Formula; Symmetry; Method; Result
La₃Mo₄O₁₆F; P1̄; HSE06; "calculated minimum direct energy gap 5.23 eV; mass density 4.77 g/cc; energy above the convex hull of competing phases 21 meV/atom"
LiTa₃O₈; P2₁/c; HSE06; calculated minimum direct energy gap 5.34 eV
TaWO₅; C2/c; r²SCAN+rVV10; calculated minimum direct energy gap 0.57 eV
LuBiO₄; P4/nbm; B3LYP; "calculated minimum direct energy gap 2.43 eV; mass density 9.51 g/cc; energy above the convex hull of competing phases 58 meV/atom"